Computed values

Q: What does HSE06 give for an Al interstitial in c-silicon (most stable geometry for each charge state)?
A: The formation energy relative to the unstrained crystal at -1.5% hydrostatic volume strain, charge +2, Fermi energy at the valence band edge is 116 meV, the formation energy relative to the unstrained crystal at +1.5% hydrostatic volume strain, charge +2, Fermi energy at the valence band edge is -112 meV, the change in defect formation energy at -2% biaxial strain in the (001) plane for charge state +2, with the Fermi level at the VBM is 372 meV, the change in defect formation energy at +2% biaxial strain in the (001) plane for charge state +2, with the Fermi level at the VBM is 135 meV, the formation energy change ΔE_form at the VBM for defect charge +2 (uniaxial stress ∥ [110], -1% strain) is 190 meV and the formation energy change ΔE_form at the VBM for defect charge +2 (uniaxial stress ∥ [110], +1% strain) is 32 meV.

Task: estimate the HSE06 result for an oxygen–hafnium divacancy in monoclinic hafnia (most stable geometry for each charge state) (remark: not checked against measurements).
Answer: formation energy relative to the unstrained crystal at -1.5% hydrostatic volume strain, charge -2, Fermi energy at the valence band edge 92 meV, formation energy relative to the unstrained crystal at +1.5% hydrostatic volume strain, charge -2, Fermi energy at the valence band edge -78 meV, change in defect formation energy at -2% biaxial strain in the (001) plane for charge state -2, with the Fermi level at the VBM 239 meV, change in defect formation energy at +2% biaxial strain in the (001) plane for charge state -2, with the Fermi level at the VBM -313 meV, formation energy change ΔE_form at the VBM for defect charge -2 (uniaxial stress ∥ [100], -1% strain) 92 meV and formation energy change ΔE_form at the VBM for defect charge -2 (uniaxial stress ∥ [100], +1% strain) -103 meV

Q: What does HSE06 give for an Au interstitial in 4H-silicon carbide (most stable geometry for each charge state) (remark: not checked against measurements)?
A: The formation energy relative to the unstrained crystal at -1.5% hydrostatic volume strain, charge +1, Fermi energy at the valence band edge is 387 meV, the formation energy relative to the unstrained crystal at +1.5% hydrostatic volume strain, charge +1, Fermi energy at the valence band edge is -375 meV, the change in defect formation energy at -2% biaxial strain in the (001) plane for charge state +1, with the Fermi level at the VBM is 1001 meV, the change in defect formation energy at +2% biaxial strain in the (001) plane for charge state +1, with the Fermi level at the VBM is -797 meV, the formation enthalpy change of the defect in charge state +1 with uniaxial loading along [100] to -1% strain, preferred orientation, Fermi energy at the valence-band edge is 245 meV and the formation enthalpy change of the defect in charge state +1 with uniaxial loading along [100] to +1% strain, preferred orientation, Fermi energy at the valence-band edge is -146 meV.

Task: estimate the HSE06 result for a vacancy of Ga next to interstitial H in InGaZnO4 (P2/m) (with its cations ordered, in its lowest form at each charge) (remark: not checked against measurements).
Answer: formation energy relative to the unstrained crystal at -1.5% hydrostatic volume strain, charge -2, Fermi energy at the valence band edge 11 meV, formation energy relative to the unstrained crystal at +1.5% hydrostatic volume strain, charge -2, Fermi energy at the valence band edge -45 meV, change in defect formation energy at -2% biaxial strain in the (001) plane for charge state -2, with the Fermi level at the VBM 294 meV, change in defect formation energy at +2% biaxial strain in the (001) plane for charge state -2, with the Fermi level at the VBM -400 meV, formation energy change ΔE_form at the VBM for defect charge -2 (uniaxial stress ∥ [100], -1% strain) 26 meV and formation energy change ΔE_form at the VBM for defect charge -2 (uniaxial stress ∥ [100], +1% strain) -35 meV

Q: What does HSE06 give for As on C's site in C (Fd-3m) (in its lowest form at each charge)?
A: The formation energy relative to the unstrained crystal at -1.5% hydrostatic volume strain, charge +1, Fermi energy at the valence band edge is 483 meV, the formation energy relative to the unstrained crystal at +1.5% hydrostatic volume strain, charge +1, Fermi energy at the valence band edge is -470 meV, the formation energy relative to the unstrained crystal at -2% biaxial strain in the (001) plane, most stable orientation, defect charge +1, Fermi energy at the valence band edge is 1290 meV, the formation energy relative to the unstrained crystal at +2% biaxial strain in the (001) plane, most stable orientation, defect charge +1, Fermi energy at the valence band edge is -838 meV, the formation enthalpy change of the defect in charge state +1 with uniaxial loading along [110] to -1% strain, preferred orientation, Fermi energy at the valence-band edge is 332 meV and the formation enthalpy change of the defect in charge state +1 with uniaxial loading along [110] to +1% strain, preferred orientation, Fermi energy at the valence-band edge is -211 meV.

Q: What does HSE06 give for the complex formed by a H interstitial and Hf-site W in HfZrO4 (HZO) (Pc, No. 7) (ordered alloy, lowest-energy configuration for each charge state) (remark: the supercell may bias an open shell's anisotropy; not checked against measurements)?
A: The formation energy relative to the unstrained crystal at -1.5% hydrostatic volume strain, charge +1, Fermi energy at the valence band edge is -18 meV, the formation energy relative to the unstrained crystal at +1.5% hydrostatic volume strain, charge +1, Fermi energy at the valence band edge is 14 meV, the change in defect formation energy at -2% biaxial strain in the (001) plane for charge state +1, with the Fermi level at the VBM is -43 meV, the change in defect formation energy at +2% biaxial strain in the (001) plane for charge state +1, with the Fermi level at the VBM is 37 meV, the formation energy change ΔE_form at the VBM for defect charge +1 (uniaxial stress ∥ [100], -1% strain) is 11 meV and the formation energy change ΔE_form at the VBM for defect charge +1 (uniaxial stress ∥ [100], +1% strain) is -10 meV.

Q: What does HSE06 give for Al-site Mo in wurtzite aluminum nitride (most stable geometry for each charge state) (remark: the spin is unsure; not checked against measurements)?
A: The ΔE_f (q = 0) at a hydrostatic volume change ΔV/V_0 = -1.5% is 108 meV, the ΔE_f (q = 0) at a hydrostatic volume change ΔV/V_0 = +1.5% is -105 meV, the ΔE_form (-2% biaxial strain, (001) plane, q = 0) is 396 meV, the ΔE_form (+2% biaxial strain, (001) plane, q = 0) is -367 meV, the change in defect formation energy at -1% strain under uniaxial stress along [100] for charge state 0, most favorable orientation is 50 meV and the change in defect formation energy at +1% strain under uniaxial stress along [100] for charge state 0, most favorable orientation is -83 meV.

Task: estimate the HSE06 result for Si on Zr's site in monoclinic ZrO2 (P21/c) (in its lowest form at each charge) (remark: the supercell may bias an open shell's anisotropy; not checked against measurements).
Answer: formation energy relative to the unstrained crystal at -1.5% hydrostatic volume strain, charge -1, Fermi energy at the valence band edge 76 meV, formation energy relative to the unstrained crystal at +1.5% hydrostatic volume strain, charge -1, Fermi energy at the valence band edge -60 meV, change in defect formation energy at -2% biaxial strain in the (001) plane for charge state -1, with the Fermi level at the VBM 75 meV, change in defect formation energy at +2% biaxial strain in the (001) plane for charge state -1, with the Fermi level at the VBM -123 meV, formation energy change ΔE_form at the VBM for defect charge -1 (uniaxial stress ∥ [100], -1% strain) 68 meV and formation energy change ΔE_form at the VBM for defect charge -1 (uniaxial stress ∥ [100], +1% strain) -69 meV